orthorhombic Hf0.5Zr0.5O2 film between (001)-oriented tungsten electrodes, W atom (bonded to 1 N at 1.90 Å and 9 W at 2.66 to 3.40 Å; bonded to the added N; in the electrode's outer plane that the polarization points away from) at N on O's site (1.8 Å into the orthorhombic Hf0.5Zr0.5O2 from the electrode's outer plane that the polarization points away from) in a stack; r2SCAN ΔSCF (remark: atoms' shifts narrowly missed their lab check; one small model of the interface); change in the same atom's W 4f binding energy on introducing the defect 0.17 eV
ordered Hf0.5Zr0.5O2 (Pc), C-W pair (C_O–W_Hf), polar orthorhombic phase, Hf and Zr in alternate (001) planes, charge -2, on the O site with 2 Hf at 2.13 to 2.25 Å and 2 Zr at 2.13 to 2.26 Å, atom: W with 1 C at 1.87 Å and 5 O at 2.10 to 2.21 Å, part of the defect; HSE06 ΔSCF on r2SCAN geometries (remark: such values missed their lab check, which had only other elements); ΔE_B(W 4f) relative to W_Hf (q = +2) -5.10 eV
4H-SiC (P63mc), interstitial W atom, 4H polytype, charge +4, atom: W with 6 C at 1.87 to 2.67 Å and 5 Si at 2.26 to 2.49 Å, part of the defect; PBEsol ΔSCF on r2SCAN geometries (remark: such values missed their lab check, which had only other elements); W 4f BE shift referenced to the W_i defect with charge 0 3.76 eV
a-HfO2/1L-WSe2 heterostructure, W atom (bonded to 5 Se at 2.50 to 2.52 Å; 2.6 Å from the defect's centre; 3.1 Å into the monolayer WSe2 from the other interface) at a Se vacancy (charge -1; spin moment 1 μB; 1.6 Å into the monolayer WSe2 from the interface) in a stack; HSE06 ΔSCF on HSE06+D3(BJ) geometries (remark: atoms' shifts narrowly missed their lab check; one small model of the interface; the mean of any spin-split line); change in the same atom's W 4f binding energy on introducing the defect -0.73 eV